Within r2SCAN+rVV10, Ag at the Cd position (Ag_{Cd}) in ordered Mg0.75Cd0.25Te (space group P-43m) (alloy with ordered site occupancies) is found to have a distance between Ag and its nearest neighbor Te in the 0 charge state of 2.76 Å and an Ag off-site displacement, q = 0 of 0.06 Å. Ag at an interstitial site (Ag_{i}) in 2H-molybdenum(IV) telluride (space group P63/mmc) was studied in DD-RSH-CAM, where its distance between Ag and its nearest neighbor Te in the +1 charge state equals 2.83 Å and its distance between Ag and its nearest neighbor Te in the 0 charge state equals 2.83 Å.